First-principles data

When the reaction O-H* + HfCp2Me2 → O-Hf(C5H5)2Me* + CH4 (HfCp2Me2 = bis(cyclopentadienyl)dimethylhafnium) at a full inhibitor layer of acetic acid (bound by AcOH + OH* → C2H3O2* + H2O; 3.4 per nm²), less one molecule per cell, on amorphous SiO2 with 4.1 OH per nm² (1.45 nm² cell) is calculated with r²SCAN+rVV10 (remark: one patch of a glass that a learned potential made; the slab has a lower form), the net Bader charge of the reacting O atom at the TS is -1.54 e, the net Bader charge of the reacting H atom at the TS is 0.44 e, the net Bader charge of the reacting Hf atom at the TS is 2.21 e and the net Bader charge of the reacting C atom at the TS is -0.50 e.